* aqueous oxidation of the Si-Sb bond of SiH2(OH)-SbH2 (a cluster model of antimony-doped silicon) by peracetic acid, microsolvated by 3 additional H2O, c(etchant) = 1 mol/L, oxidation in multiple steps: ωB97M-V/C-PCM//B3LYP-D4 (remark: this method missed its lab check; in ωB97M-V/SMD it lies below a neighboring minimum, so is no barrier from that side) ΔG‡(TS1) vs. separated reactants (Si–O formation + H transfer, 25 °C) 81.3 kJ mol⁻¹
* the aqueous cleavage of the Si-Ge bond of SiH(GeH3)2-GeH3 (a cluster model of SiGe) by NH2O⁻, 3 further explicit waters, etchant at 1 mol/L, associative path: ωB97M-V/C-PCM//B3LYP-D4 (remark: this method missed its lab check; no saddle was found, so a constrained structure stands in for it) first transition-state free energy referenced to the reactants at infinite separation (silicon–oxygen bond formation, 25 °C) 33.2 kJ mol⁻¹, Gibbs energy at 25 °C of the second transition state, where the silicon–germanium bond breaks, referenced to infinitely separated reactants 23.8 kJ mol⁻¹
* aqueous cleavage of the Si-O bond of Si(OH)3-OH by water (helped by NH4⁺), 3 additional explicit water molecules, 1 M etchant, associative mechanism: LC-ωPBE-D3(BJ)/SMD//B3LYP-D4 (remark: this method missed its lab check; in ωB97M-V/SMD it lies below a neighboring minimum, so is no barrier from that side) ΔG‡(TS1) vs. separated reactants (Si–O formation + H transfer, 25 °C) 87.6 kJ mol⁻¹, ΔG(separated reactants → TS2) for Si–O bond cleavage with transfer of hydrogen at 25 °C 83.1 kJ mol⁻¹
* Si-H bond cleavage in Si(SiH3)3-H (Si cluster model) by aqueous F⁻, no additional explicit waters, 1 M etchant, associative pathway: ωB97M-V/SMD//B3LYP-D4 (remark: this method missed its lab check; the vibrations don't confirm a saddle; with so few waters the separated reactants lie too high, so the etchant seems too reactive) first transition-state free energy referenced to the reactants at infinite separation (silicon–fluorine bond formation, 25 °C) 6.6 kJ mol⁻¹
* aqueous oxidation of the Ge-Ge bond of Ge(OGeH3)3-GeH3 (a cluster model of germanium under its native oxide) by peracetic acid, microsolvated by 3 additional H2O, c(etchant) = 1 mol/L, oxidation in multiple steps: ωB97M-V/SMD//B3LYP-D4 (remark: this method missed its lab check; a structure keeps a stray imaginary mode; the vibrations don't confirm a saddle) ΔG(separated reactants → TS1) for Ge-O formation with 2 H transfers at 25 °C 74.8 kJ mol⁻¹